Simulation summary

[r2SCAN+rVV10//rev-vdW-DF2] dissociation of adsorbed Al(N(CH3)2)I2 into adsorbed AlI2 and adsorbed N(CH3)2 on Al/Sc-terminated Al3Sc(111) (remark: the same calculation in rev-vdW-DF2 missed its lab check): intrinsic activation energy of the surface step, from the adsorbed reactant = 0.97 eV, apparent activation barrier, referenced to the gas-phase reactant = -1.43 eV
[r2SCAN+rVV10//rev-vdW-DF2] elementary step N2H4* + * → NH2NH* + H* on Rh(211) (remark: the same calculation in rev-vdW-DF2 missed its lab check; the slab's lower magnetic state isn't used): intrinsic activation energy of the surface step, from the adsorbed reactant = 0.77 eV, apparent activation barrier, referenced to the gas-phase reactant = -1.20 eV
[RPBE//rev-vdW-DF2] bond-breaking step that turns adsorbed SiH2Cl into adsorbed SiH2 plus chlorine adatom on Co/Si-terminated CoSi(100): intrinsic activation energy of the surface step, from the adsorbed reactant = 0.12 eV
[r2SCAN+rVV10//rev-vdW-DF2] elementary step CH3CH2C(O)CHCHCHCHCH* + * → CH3CH2C(O)CHCHCCHCH* + H* on Mo(110) (remark: the same calculation in rev-vdW-DF2 missed its lab check): intrinsic activation energy of the surface step, from the adsorbed reactant = 0.43 eV
[optB88-vdW//rev-vdW-DF2] RuH(PF2)2(PF3)2* dissociation into RuH(PF2)2(PF3)* and PF3* on Ru(0001) (remark: the same calculation in rev-vdW-DF2 missed its lab check; a bond is so stretched that an adsorbate may be little more than its pieces; the barrier may be far too high, as the path may not begin at the reactant's lowest pose; the path may not begin at the reactant's pose): intrinsic activation energy of the surface step, from the adsorbed reactant = 0.48 eV
[optB88-vdW//rev-vdW-DF2] reaction Co(PF3)* → Co* + PF3* on Si-terminated CoSi2(111) (remark: the same calculation in rev-vdW-DF2 missed its lab check; the barrier may be too low, as DFT didn't follow the whole path): intrinsic activation energy of the surface step, from the adsorbed reactant = 1.73 eV
[optB88-vdW//rev-vdW-DF2] surface decomposition of SiHCl3* to SiHCl2* + Cl* on the Si termination of tetragonal-phase MoSi2(112) (remark: the same calculation in rev-vdW-DF2 missed its lab check): intrinsic activation energy of the surface step, from the adsorbed reactant = 0.65 eV, apparent activation barrier, referenced to the gas-phase reactant = 0.15 eV
[r2SCAN+rVV10//rev-vdW-DF2] the reaction Al(CH3CH(CH2)CH3)Cl* → AlCl* + CH3CH(CH2)CH3* on Al-terminated Al3Ti(110) (remark: the same calculation in rev-vdW-DF2 missed its lab check; the top lies below the separated reactants or products): intrinsic activation energy of the surface step, from the adsorbed reactant = 0.39 eV